transition-state theory on rev-vdW-DF2//r2SCAN+rVV10 predicts that tetrakis(ethylmethylamido)hafnium adsorbed on Cl-terminated monoclinic HfO$_{2}$($\bar{1}$11) (2.3 terminal and 6.9 bridging Cl nm⁻²) (1.31 nm² supercell) (remark: not checked against measurements; includes the strain of a crowded layer) has a log10 of the rate constant of molecular desorption in s⁻¹ (150 °C) of 11.8.
transition-state theory on optB88-vdW//r2SCAN+rVV10 predicts that HfCl4 adsorbed on a full inhibitor layer of butylsilane (bound by SiH3(nBu) → SiC4H11* + ½ H2; 6.1 per nm²) on pristine Cu(111) (1.48 nm² supercell) (remark: not checked against measurements; with estimated vibrations) has a log10 of the rate constant of molecular desorption in s⁻¹ (150 °C) of 12.5.